Compound  Space group  Case  Method  Remark  Result
ordered In0.5Ga0.5S0.5Se0.5  C2/m  Pb at the Ga position, 1-in-6 replacement  r2SCAN+rVV10  -  total magnetization of the cell 1 μ_B; largest local spin magnetic moment μ_spin 0.189 μ_B
Li4NbFe3O12  P2  Co substituting for Fe (site 2 of 3), 1 in 6  HSEsol  not the ground state; doubtful  computed widest gap in the density of states around E_F 1.054 eV
ordered Mg0.2Cd0.2Zn0.6Te  -  (010) film, thickness: approx. 9 Å, indexing: ordered cell, substitution: Se for outermost Te  DFT (PBEsol)  -  ionization potential 5.49 eV
BaCuBSe3  C2/m  (100) face, 10.3 Å thick layer  HSE06 hybrid DFT  doubtful: the cells may differ in a second way, such as a distortion that only some of them made, so their differences needn't come from the stated change  computed lowest direct bandgap 1.760 eV
CoCu  P4/nmm  -  MEAM (force field)  -  wavenumber of the lowest-lying optical phonon at the Brillouin zone centre (negative if imaginary) 131.6 cm-1
MgCd3Zn2Te3Se3  Cm  -  r2SCAN meta-GGA  -  electron effective mass 0.12 m₀
Sr4IrO6  R-3c  H at the O position, 1-in-24 replacement  r2SCAN meta-GGA  -  total magnetization of the cell 3 μ_B; largest local spin magnetic moment μ_spin 0.511 μ_B
Y3PdIn5  P-62m  -  PBEsol+U  -  atomic volume 23.3 Å3/atom
TaMnCo2  Fm-3m  (110) face, 4.2 Å thick layer  r2SCAN meta-GGA  -  work function φ 4.57 eV
Ag5Cu  P4/mmm  (110) face, 4.0 Å thick layer  HSE06 hybrid DFT  doubtful  density of states within about 0.2 eV of the Fermi energy 0.262 states/eV per atom
CuIn2Bi2  C2/c  Cd at the In position, 1-in-12 replacement  r2SCAN meta-GGA  -  density of states within about 0.4 eV of the Fermi energy 0.388 states/eV per atom
CaPdAl6  P4/mmm  In at the Pd position, 1-in-4 replacement  r2SCAN meta-GGA  -  density of states within about 0.4 eV of the Fermi energy 0.236 states/eV per atom
Ni3AuBi8  R-3  -  r2SCAN meta-GGA  -  lattice constant a 9.468 angstrom; unit-cell parameter c 11.33 angstrom; ρ 11.58 g/cm3; mean distance to the closest neighbouring atom 2.686 angstrom; separation of the closest pair of atoms 2.647 angstrom
hexagonal ZrP  P63/mmc  Nb at the Zr position, 1-in-16 replacement  r2SCAN meta-GGA  -  density of states within about 0.4 eV of the Fermi energy 0.308 states/eV per atom
In5Sn  R32  (10-10) surface, 6.6 Å film  DFT (PBEsol)  -  mean distance to the closest neighbouring atom 3.074 angstrom; slab thickness between the outermost nuclei 5.497 angstrom; separation of the closest pair of atoms 2.984 angstrom
K4H4SeS3  P1  -  DFT (PBEsol)  -  mean shortest distance from S to any other atom 1.356 angstrom